Computed values

r²SCAN+rVV10 gives an M-phase (P21/c) ZrO2 (-111) film with 6 layers of metal ions and vacuum on both sides (bare, doped with 2 Y for Zr and 1 O vacancy per 44 Å² cell, dopants in the middle layers) (remark: not checked against measurements) a mean effective coordination number (ECoN) of Y of 6.45, a mean Y bond distance of 2.274 Å, an average Bader charge of Y of 2.24 e, a closest Y···Y contact distance of 3.58 Å, a minimum distance between Y and the oxygen vacancy of 1.98 Å and a mean Δ(bond vector) far from dopants of 0.06 Å. r²SCAN+rVV10 predicts that a free-standing (101) film of 6 cation layers cut from tetragonal (P42/nmc) HfO2 (indexed on a 3.6 × 3.6 × 5.2 Å cell, 1×2 cell, bare, doped with 2 Y for Hf and 1 O vacancy per 89 Å² cell, dopants in the middle layers) (remark: not checked against measurements; the doped film is only metastable) has a mean effective coordination number (ECoN) of Y of 7.85, a mean Y bond distance of 2.328 Å, an average Bader charge of Y of 2.26 e, a closest Y···Y contact distance of 7.20 Å, a minimum distance between Y and the oxygen vacancy of 4.09 Å and a mean Δ(bond vector) far from dopants of 0.16 Å.